{"compound": "diamond cubic Si", "space_group": "Fd-3m", "system": "substitutional Bi dopant complexed with a substitutional Au dopant, charge -1, spin 1/2, about C1 symmetry", "method": "PBEsol on HSE06 geometries", "N↑ − N↓ summed over all Au atoms [electrons]": 0.14, "N↑ − N↓ summed over all Bi atoms [electrons]": 0.01, "N↑ − N↓ summed over all Si atoms [electrons]": 0.85}